| compound | symmetry | case | functional | remark | average outward displacement of the defect's nearest neighbors [Å] | largest host-atom relaxation distance [Å] |
|---|---|---|---|---|---|---|
| Rb4Fe2S5 | P-1, triclinic | neutral Rb vacancy (next to 6 S), supercell size: 44 atoms | PBEsol | not the ground state | 0.109 | 0.438 |
| RuFeP4 | P2/m, monoclinic | neutral Ru vacancy, supercell size: 24 atoms | r2SCAN | - | -0.085 | 0.231 |
| YRh4NiGa2 | P4/mmm, tetragonal | neutral antisite Ga on the Y sublattice, supercell size: 32 atoms | r2SCAN | - | -0.086 | 0.153 |
| Sn5Ge8Si | Cm, monoclinic | neutral Ge vacancy (site 6 of 8), supercell size: 42 atoms | PBEsol | - | -0.530 | 0.900 |
| Sr2Ir3Rh | R-3m | neutral Ir vacancy, 24-atom cell | r2SCAN | - | 0.096 | 0.154 |
| YGa2Sb | P4/mmm | neutral Y vacancy, 32-atom cell | r2SCAN | - | -0.154 | 0.171 |
| Cs2TaOCl5 | I4mm, tetragonal | neutral O vacancy, supercell size: 36 atoms | r2SCAN | - | 0.504 | 0.590 |
| NbMoAg2Al4 | Pmm2, orthorhombic | neutral Al vacancy (site 4 of 4), supercell size: 32 atoms | r2SCAN | - | -0.031 | 0.278 |
| In3GaAs3Sb | Amm2, orthorhombic | neutral In vacancy (next to 4 As), supercell size: 32 atoms | r2SCAN | - | -0.243 | 0.301 |
| tetragonal Heusler FeRh2Sn | - | neutral antisite Fe on the Sn sublattice, supercell size: 32 atoms | r2SCAN | - | -0.059 | 0.067 |
| MgCu2 | P63/mmc | neutral Mg vacancy, 36-atom cell | r2SCAN | - | -0.025 | 0.205 |
| Nb3Mn8Ir | P3m1, trigonal | neutral Nb vacancy (next to 1 Ir, 12 Mn and 3 Nb), supercell size: 36 atoms | r2SCAN | - | -0.042 | 0.201 |
| Sc7NiBr12 | R-3, rhombohedral | neutral antisite Ni on the Sc sublattice (next to 6 Br), supercell size: 40 atoms | r2SCAN | - | -0.099 | 0.100 |
| LaHS2 | P21/m, monoclinic | neutral S vacancy (next to 4 La), supercell size: 32 atoms | r2SCAN | - | 0.097 | 0.113 |
| VRuFePt | Pmmm, orthorhombic | neutral antisite Fe on the Ru sublattice, supercell size: 32 atoms | r2SCAN | doubtful | 0.013 | 0.081 |
| Cs3RbAu2P2 | Pm, monoclinic | neutral P vacancy (6-fold site), supercell size: 32 atoms | r2SCAN | - | -0.126 | 0.363 |